NbTi3C2N2 (space group R-3m, no. 166), Cu at infinite dilution; r2SCAN meta-GGA; heat of solution of Cu 2.51 eV; heat of solution of Cu at saturation 2.51 eV; change of volume by one atom of Cu 0.6 Å³; excess of the heat at saturation over that from the element 0.00 eV
TiSi39C40(010) (space group Cm, no. 8); r2SCAN meta-GGA; ionization potential 5.68 eV
La2BC(40-3) (space group C2/m, no. 12); r2SCAN meta-GGA; work function 2.52 eV
Hf6Sc13CsS32 (space group P2/m, no. 10); r²SCAN+rVV10; density 3.49 g/cm³; energy above competing phases 29 meV/atom; cohesive energy 5.77 eV/atom